First-principles data

Rb<sub>4</sub>VS<sub>4</sub> (P-43m) (-1% equibiaxial strain in (110)) was studied in MACE-MPA-0 (machine-learned potential), where its volume equals 32.2 A^3/atom.

Within GGA-PBEsol, ZrTiSiGe (Pm) (under uniaxial strain of +0.8% in the [010] direction) is found to have a volume of 16.5 A^3/atom.